We ran MACE-MPA-0 (machine-learned potential) on Sb-site Ga (Ga_{Sb}) (site 3 of 3) in orthorhombic La₄Ni₃Sb₈ [#42] (1/16 substitution) and found that its substitution energy is 0.57 eV.

When Ga-site Pb (Pb_{Ga}) in monoclinic In₂GaSe₃ [#12] (1/6 substitution) is calculated with HSE06+D3(BJ) (remark: doubtful: it includes the strain energy of another functional's geometry), the substitution energy is 1.29 eV.